Simulation summary

HfSiO4 (I41/amd), V migration by the interstitial mechanism, path: the lowest for long-range travel along one line, charge +2 / HSE06 hybrid DFT (remark: the supercell may bias an open shell's anisotropy; not checked against measurements) / lowest eigenvalue of the saddle-point elastic dipole tensor relative to the orientation-averaged ground state (positive for lattice expansion) -3.9 eV / ΔP2 (ΔP1 ≤ ΔP2 ≤ ΔP3), principal values of the saddle-point elastic dipole minus the orientation-averaged ground-state dipole, positive = expansive 3.1 eV / ΔP_max, largest principal elastic dipole of the transition state after subtracting the orientation-averaged ground-state dipole (positive for dilatation of the crystal) 9.0 eV
zircon-type ZrSiO4, vacancy-assisted diffusion of substitutional nitrogen on oxygen sites, path: the lowest for long-range travel, charge -1 / HSE06 hybrid DFT (remark: a rival form or path lies close; not checked against measurements) / lowest eigenvalue of the saddle-point elastic dipole tensor relative to the orientation-averaged ground state (positive for lattice expansion) 10.1 eV / ΔP2 (ΔP1 ≤ ΔP2 ≤ ΔP3), principal values of the saddle-point elastic dipole minus the orientation-averaged ground-state dipole, positive = expansive 13.4 eV / ΔP_max, largest principal elastic dipole of the transition state after subtracting the orientation-averaged ground-state dipole (positive for dilatation of the crystal) 20.5 eV
cubic calcium difluoride, Cu_i migration, path: the lowest for long-range travel, charge +2 / HSE06 hybrid DFT (remark: a rival form or path lies close; the supercell may bias an open shell's anisotropy; not checked against measurements) / lowest eigenvalue of the saddle-point elastic dipole tensor relative to the orientation-averaged ground state (positive for lattice expansion) 1.2 eV / ΔP2 (ΔP1 ≤ ΔP2 ≤ ΔP3), principal values of the saddle-point elastic dipole minus the orientation-averaged ground-state dipole, positive = expansive 6.7 eV / ΔP_max, largest principal elastic dipole of the transition state after subtracting the orientation-averaged ground-state dipole (positive for dilatation of the crystal) 11.7 eV
rhombohedral lanthanum aluminium oxide, Mn_i migration, path: the lowest for long-range travel along one line, charge 0 / DFT (PBEsol) (remark: rough, as the host's stress is far from linear; a rival form or path lies close; the supercell may bias an open shell's anisotropy; not checked against measurements) / lowest eigenvalue of the saddle-point elastic dipole tensor relative to the orientation-averaged ground state (positive for lattice expansion) -7.5 eV / ΔP2 (ΔP1 ≤ ΔP2 ≤ ΔP3), principal values of the saddle-point elastic dipole minus the orientation-averaged ground-state dipole, positive = expansive -4.5 eV / ΔP_max, largest principal elastic dipole of the transition state after subtracting the orientation-averaged ground-state dipole (positive for dilatation of the crystal) 25.4 eV
Pt (platinum) (#225), vacancy-assisted diffusion of substitutional silver on platinum sites, path: the lowest for long-range travel / DFT (PBEsol) (remark: a rival form or path lies close; this method missed its lab check) / lowest eigenvalue of the saddle-point elastic dipole tensor relative to the orientation-averaged ground state (positive for lattice expansion) -0.9 eV / ΔP2 (ΔP1 ≤ ΔP2 ≤ ΔP3), principal values of the saddle-point elastic dipole minus the orientation-averaged ground-state dipole, positive = expansive 3.0 eV / ΔP_max, largest principal elastic dipole of the transition state after subtracting the orientation-averaged ground-state dipole (positive for dilatation of the crystal) 11.1 eV
wurtzite beryllium monoxide (#186), vacancy-assisted diffusion of substitutional calcium on beryllium sites, path: the lowest for long-range travel within one plane, charge -2 / HSE06 hybrid DFT (remark: a rival form or path lies close; not checked against measurements) / lowest eigenvalue of the saddle-point elastic dipole tensor relative to the orientation-averaged ground state (positive for lattice expansion) -5.7 eV / ΔP2 (ΔP1 ≤ ΔP2 ≤ ΔP3), principal values of the saddle-point elastic dipole minus the orientation-averaged ground-state dipole, positive = expansive 6.4 eV / ΔP_max, largest principal elastic dipole of the transition state after subtracting the orientation-averaged ground-state dipole (positive for dilatation of the crystal) 7.2 eV
zinc-blende GaP (F-43m), Sb migration by the interstitial mechanism, path: the lowest for long-range travel, charge -1 / DFT (PBEsol) (remark: a rival form or path lies close; not checked against measurements) / lowest eigenvalue of the saddle-point elastic dipole tensor relative to the orientation-averaged ground state (positive for lattice expansion) -10.5 eV / ΔP2 (ΔP1 ≤ ΔP2 ≤ ΔP3), principal values of the saddle-point elastic dipole minus the orientation-averaged ground-state dipole, positive = expansive 1.9 eV / ΔP_max, largest principal elastic dipole of the transition state after subtracting the orientation-averaged ground-state dipole (positive for dilatation of the crystal) 5.0 eV
CuAu-I ordered InGaAs2 (P-4m2), S migration by the interstitial mechanism, an ordered alloy, path: the lowest for long-range travel within one plane, charge 0 / r2SCAN meta-GGA (remark: a rival form or path lies close; not checked against measurements) / lowest eigenvalue of the saddle-point elastic dipole tensor relative to the orientation-averaged ground state (positive for lattice expansion) -4.5 eV / ΔP2 (ΔP1 ≤ ΔP2 ≤ ΔP3), principal values of the saddle-point elastic dipole minus the orientation-averaged ground-state dipole, positive = expansive -0.3 eV / ΔP_max, largest principal elastic dipole of the transition state after subtracting the orientation-averaged ground-state dipole (positive for dilatation of the crystal) 8.0 eV
MgO (Fm-3m), Ca migration by the vacancy mechanism, path: the lowest for long-range travel, on Mg's site, paired with a vacancy of Mg, charge -2 / r2SCAN meta-GGA (remark: not checked against measurements) / lowest eigenvalue of the saddle-point elastic dipole tensor relative to the orientation-averaged ground state (positive for lattice expansion) -7.0 eV / ΔP2 (ΔP1 ≤ ΔP2 ≤ ΔP3), principal values of the saddle-point elastic dipole minus the orientation-averaged ground-state dipole, positive = expansive -3.8 eV / ΔP_max, largest principal elastic dipole of the transition state after subtracting the orientation-averaged ground-state dipole (positive for dilatation of the crystal) 20.0 eV
cubic Y2O3 (Ia-3), Sb migration by the interstitial mechanism, path: the lowest for long-range travel, charge -1 / HSE06 hybrid DFT (remark: a rival form or path lies close; not checked against measurements) / lowest eigenvalue of the saddle-point elastic dipole tensor relative to the orientation-averaged ground state (positive for lattice expansion) -15.0 eV / ΔP2 (ΔP1 ≤ ΔP2 ≤ ΔP3), principal values of the saddle-point elastic dipole minus the orientation-averaged ground-state dipole, positive = expansive -3.1 eV / ΔP_max, largest principal elastic dipole of the transition state after subtracting the orientation-averaged ground-state dipole (positive for dilatation of the crystal) 10.6 eV
C-type scandium sesquioxide, La_i migration, path: the lowest for long-range travel, charge +3 / HSE06 hybrid DFT (remark: a rival form or path lies close; not checked against measurements) / lowest eigenvalue of the saddle-point elastic dipole tensor relative to the orientation-averaged ground state (positive for lattice expansion) 2.7 eV / ΔP2 (ΔP1 ≤ ΔP2 ≤ ΔP3), principal values of the saddle-point elastic dipole minus the orientation-averaged ground-state dipole, positive = expansive 9.4 eV / ΔP_max, largest principal elastic dipole of the transition state after subtracting the orientation-averaged ground-state dipole (positive for dilatation of the crystal) 13.2 eV
θ-Al2O3 (C2/m), S migration by the vacancy mechanism, path: the lowest for long-range travel along one line, on O's site, paired with a vacancy of O, charge +2 / HSE06 hybrid DFT (remark: a rival form or path lies close; not checked against measurements) / lowest eigenvalue of the saddle-point elastic dipole tensor relative to the orientation-averaged ground state (positive for lattice expansion) -21.1 eV / ΔP2 (ΔP1 ≤ ΔP2 ≤ ΔP3), principal values of the saddle-point elastic dipole minus the orientation-averaged ground-state dipole, positive = expansive 4.3 eV / ΔP_max, largest principal elastic dipole of the transition state after subtracting the orientation-averaged ground-state dipole (positive for dilatation of the crystal) 7.7 eV